We ran r2SCAN+SOC on AcSBr (#129) (remark: doubtful) and found that its hole effective mass (harmonic mean over directions) is 0.956 m_0.

We ran v2-sregTM on Zn₂SeTe (#156) and found that its hole effective mass (harmonic mean over directions) is 0.274 m_0.

We ran rMGGAC on HfAuAl (#216) and found that its hole effective mass (harmonic mean over directions) is 0.908 m_0.

When RbLaF₄ (#123) is calculated with HSE06 hybrid DFT (remark: doubtful), the hole effective mass (harmonic mean over directions) is 2.758 m_0.